compound & space group & system & theory & remark & result \\
\hline
ordered BeMgSe0.5Te1.5 & #115 & - & DFT (PBEsol) & - & static dielectric constant ε0 9.2 \\
Mg3Hf4Zr2 & #2 & P = 2 GPa & r2SCAN meta-GGA & without LO-TO splitting & highest-frequency Γ mode without LO–TO splitting 259 1/cm \\
In2BiSbS6 & Pmn21 & - & DFT (PBEsol) & without LO-TO splitting & highest-frequency Γ mode without LO–TO splitting 311 1/cm \\
YMoO3 & #62 & +2.4% uniaxial strain parallel to [001] & MS-PBEl & not the ground state & maximum local spin moment 2.440 μ_B \\